{"compound": "Br2Cl4Cs2S", "space_group": "No. 139", "method": "PET-OMat-S+D3(BJ) (machine-learned potential)", "lowest optical phonon at the zone centre (negative if imaginary) [cm⁻¹]": 44.91}